First-principles data

1. NaTl3Be2F8 in P-3m1: DFT (r2SCAN) mean Bader basin volume (Na) 7.9 Å³, mean Bader basin volume (Tl) 27.3 Å³, mean Bader basin volume (Be) 1.3 Å³, mean Bader basin volume (F) 14.9 Å³
2. La2Cu3GaSn4 in P-4m2: DFT (r2SCAN) mean Bader basin volume (La) 23.9 Å³, mean Bader basin volume (Cu) 17.2 Å³, mean Bader basin volume (Ga) 19.4 Å³, mean Bader basin volume (Sn) 25.6 Å³
3. Ir4Pt in I4/m: DFT (r2SCAN) mean Bader basin volume (Ir) 14.3 Å³, mean Bader basin volume (Pt) 14.6 Å³
4. Ca4Cu2Al3 in C2/m: DFT (r2SCAN) mean Bader basin volume (Ca) 17.8 Å³, mean Bader basin volume (Cu) 28.1 Å³, mean Bader basin volume (Al) 29.7 Å³
5. KAs2F7 in P21/c: r²SCAN+rVV10 mean Bader basin volume (K) 18.1 Å³, mean Bader basin volume (As) 14.7 Å³, mean Bader basin volume (F) 15.0 Å³
6. Y6As2Te3S in C2/m: r²SCAN+rVV10 mean Bader basin volume (Y) 16.3 Å³, mean Bader basin volume (As) 33.5 Å³, mean Bader basin volume (Te) 39.6 Å³, mean Bader basin volume (S) 28.6 Å³
7. SrAu6Ga in R-3m: DFT (r2SCAN) mean Bader basin volume (Sr) 19.5 Å³, mean Bader basin volume (Au) 23.8 Å³, mean Bader basin volume (Ga) 13.1 Å³
8. Rb3RuOF5 in I4mm: DFT (r2SCAN) mean Bader basin volume (Rb) 26.7 Å³, mean Bader basin volume (Ru) 11.0 Å³, mean Bader basin volume (O) 17.9 Å³, mean Bader basin volume (F) 16.5 Å³
9. K3GdTe2O9 in P63/mmc: DFT (r2SCAN) mean Bader basin volume (K) 18.7 Å³, mean Bader basin volume (Gd) 14.4 Å³, mean Bader basin volume (Te) 8.7 Å³, mean Bader basin volume (O) 15.5 Å³
10. Ti3Mo3B4 in Amm2: DFT (r2SCAN) mean Bader basin volume (Ti) 9.3 Å³, mean Bader basin volume (Mo) 14.6 Å³, mean Bader basin volume (B) 10.3 Å³
11. YMg3Zn8 in R3m: DFT (r2SCAN) mean Bader basin volume (Y) 16.4 Å³, mean Bader basin volume (Mg) 6.9 Å³, mean Bader basin volume (Zn) 20.6 Å³
12. Eu2ZnVO2S2 in P3m1: DFT (r2SCAN) mean Bader basin volume (Eu) 18.6 Å³, mean Bader basin volume (Zn) 12.7 Å³, mean Bader basin volume (V) 13.8 Å³, mean Bader basin volume (O) 15.8 Å³, mean Bader basin volume (S) 26.3 Å³
13. Ti5Mn4Ir in P4/mmm: DFT (r2SCAN) mean Bader basin volume (Ti) 9.9 Å³, mean Bader basin volume (Mn) 16.7 Å³, mean Bader basin volume (Ir) 21.1 Å³
14. SrLaPd5Ge2 in P4/mmm: DFT (r2SCAN) mean Bader basin volume (Sr) 15.9 Å³, mean Bader basin volume (La) 21.2 Å³, mean Bader basin volume (Pd) 20.5 Å³, mean Bader basin volume (Ge) 17.1 Å³
15. Y2CuSi3 in Imm2: DFT (r2SCAN) mean Bader basin volume (Y) 15.5 Å³, mean Bader basin volume (Cu) 18.1 Å³, mean Bader basin volume (Si) 20.9 Å³
16. SrLaIrO6 in P-31c: DFT (r2SCAN) mean Bader basin volume (Sr) 17.8 Å³, mean Bader basin volume (La) 19.6 Å³, mean Bader basin volume (Ir) 10.2 Å³, mean Bader basin volume (O) 15.4 Å³
17. Cu2AuZn in Pmm2: DFT (r2SCAN) mean Bader basin volume (Cu) 11.9 Å³, mean Bader basin volume (Au) 18.8 Å³, mean Bader basin volume (Zn) 11.6 Å³
18. MgFeTeO6 in P312: r²SCAN+U mean Bader basin volume (Mg) 5.1 Å³, mean Bader basin volume (Fe) 6.8 Å³, mean Bader basin volume (Te) 8.4 Å³, mean Bader basin volume (O) 13.1 Å³
19. Sr2Zn3In in Fmmm: DFT (r2SCAN) mean Bader basin volume (Sr) 20.9 Å³, mean Bader basin volume (Zn) 27.1 Å³, mean Bader basin volume (In) 36.4 Å³
20. Ba5Sn2Bi5 in C2/m: r²SCAN+rVV10 mean Bader basin volume (Ba) 31.0 Å³, mean Bader basin volume (Sn) 35.3 Å³, mean Bader basin volume (Bi) 49.0 Å³
21. spinel ZIS: DFT (r2SCAN) mean Bader basin volume (Zn) 14.3 Å³, mean Bader basin volume (In) 14.7 Å³, mean Bader basin volume (S) 26.7 Å³
22. AgAl3 in Pmmn: DFT (r2SCAN) mean Bader basin volume (Ag) 19.7 Å³, mean Bader basin volume (Al) 15.0 Å³
23. CaPb3Cl4F4 in P4mm: DFT (r2SCAN) mean Bader basin volume (Ca) 12.8 Å³, mean Bader basin volume (Pb) 20.5 Å³, mean Bader basin volume (Cl) 27.5 Å³, mean Bader basin volume (F) 12.8 Å³
24. Y3Ni8Pd in R3m: DFT (r2SCAN) mean Bader basin volume (Y) 13.9 Å³, mean Bader basin volume (Ni) 14.0 Å³, mean Bader basin volume (Pd) 18.4 Å³
25. PbBiBr5 in P21/m: r²SCAN+rVV10 mean Bader basin volume (Pb) 24.5 Å³, mean Bader basin volume (Bi) 21.9 Å³, mean Bader basin volume (Br) 35.3 Å³
26. SrCaAu6 in Pm-3: DFT (r2SCAN) mean Bader basin volume (Sr) 15.6 Å³, mean Bader basin volume (Ca) 12.4 Å³, mean Bader basin volume (Au) 23.7 Å³
27. Zr2CoAs in P21/m: DFT (r2SCAN) mean Bader basin volume (Zr) 14.9 Å³, mean Bader basin volume (Co) 18.6 Å³, mean Bader basin volume (As) 22.5 Å³
28. Sn2SiS4 in P21/m: r²SCAN+rVV10 mean Bader basin volume (Sn) 24.4 Å³, mean Bader basin volume (Si) 5.4 Å³, mean Bader basin volume (S) 28.6 Å³
29. RaSr3I8 in R-3m: r²SCAN+rVV10 mean Bader basin volume (Ra) 34.0 Å³, mean Bader basin volume (Sr) 20.9 Å³, mean Bader basin volume (I) 57.3 Å³
30. TiGe in Cmcm: DFT (r2SCAN) mean Bader basin volume (Ti) 11.1 Å³, mean Bader basin volume (Ge) 20.8 Å³
31. C14H12Cl2F3NO5 in P1: r²SCAN+rVV10 mean Bader basin volume (C) 7.8 Å³, mean Bader basin volume (H) 6.0 Å³, mean Bader basin volume (O) 15.2 Å³, mean Bader basin volume (N) 13.2 Å³, mean Bader basin volume (Cl) 29.7 Å³, mean Bader basin volume (F) 15.7 Å³
32. Sc3ZnC2 in P63/mmc: DFT (r2SCAN) mean Bader basin volume (Sc) 10.6 Å³, mean Bader basin volume (Zn) 27.2 Å³, mean Bader basin volume (C) 18.1 Å³